CaFeIrP2 in I-4m2, neutral vacancy on the iridium sublattice, 25-atom supercell | HISS | density of states within about 0.4 eV of the Fermi level: 0.245 states/eV per atom
(001) americium phosphide surface in Fm-3m, 11.3 Å thick film | SCAN+rVV10 | magnetic moment: 3.00 μB per atom
AcScO3 in Imma | r2SCAN | lattice constant a: 5.786 Å | lattice constant b: 8.199 Å | lattice constant c: 5.847 Å
Hf3Ru2NiGa2Al in Amm2 | r2SCAN | calculated band gap: 0.00 eV